Calculated properties

Formula  Symmetry  Theory  Result
tetragonal Sc4Mg3In  I4/mmm, #139  DFT (r2SCAN)  ρλ figure of merit along the worst transport axis 28.8 ×10⁻¹⁶ Ω m²
rhombohedral Rb3Y3PuS8  R-3m, #166  hybrid DFT (HSE06)  theoretical band gap 2.01 eV